Calculated properties

| Crystal | Space group | Functional | Remark | Result |
|---|---|---|---|---|
| tetragonal CaSr | No. 123 | DFT (PBEsol) | - | density of electronic states g(E) within roughly 0.4 eV on either side of the Fermi level 1.298 states/eV per atom; modulus of rigidity (Hill average) 6.86 GPa; VRH-averaged elastic modulus E 17.80 GPa; highest Γ-point phonon frequency of the simulation cell 141.7 cm^-1; mixing enthalpy (reference states: Ca and Sr, both in space group Fm-3m) 16.39 meV per atom; Poisson's ratio from the Hill-averaged bulk and shear moduli 0.299 |
| A15 SnTa3 | - | DFT (PBEsol) | - | density of electronic states g(E) within roughly 0.4 eV on either side of the Fermi level 1.020 states/eV per atom; highest Γ-point phonon frequency of the simulation cell 188.1 cm^-1 |
| cubic CdO | No. 225 | DFT-LDA | doubtful | density of electronic states g(E) within roughly 0.4 eV on either side of the Fermi level 0.044 states/eV per atom |
| hexagonal Be | No. 194 | r2SCAN meta-GGA | - | density of electronic states g(E) within roughly 0.4 eV on either side of the Fermi level 0.066 states/eV per atom |